DFT results

Q: What does HSE06 hybrid DFT give for InBiTe2 in R3m?
A: The calculated band-gap energy is 0.61 eV.

Task: estimate the HSEsol result for ordered Rb1.5K0.5Se in No. 115.
Answer: calculated band-gap energy 2.58 eV

Task: estimate the HSE06 hybrid DFT result for Ga3InPSb3 in No. 25.
Answer: calculated band-gap energy 0.71 eV

Q: What does PBEsol+SOC give for HfSTe in No. 166?
A: The calculated band-gap energy is 0.00 eV.